[AM05] Al8C2S5O3 in P1 (remark: doubtful: it includes the strain energy of another functional's geometry): energy of mixing from Al4CO4 and Al4CS4 in the Cmc21 structure = 60.83 meV/atom